Computed values

1. an O vacancy near the interface of orthorhombic HfO2(100) on amorphous Al2O3, 2.1 Å into the orthorhombic HfO2 from interface 2, at a site bonded to 3 Hf: HISS (remark: one site in one model; the same calculation in HSE06 missed its lab check) trap level E_t(+2/+1) referenced to E_V of orthorhombic HfO2 4.28 eV, trap level E_t(+1/0) referenced to E_V of orthorhombic HfO2 4.60 eV, trap level E_t(0/-2) referenced to E_V of orthorhombic HfO2 6.03 eV